Simulation summary

LiSr<sub>2</sub>AgO<sub>4</sub> (P4/mmm) was studied in DFT-PBEsol, where its volume equals 13.6 Å³/atom.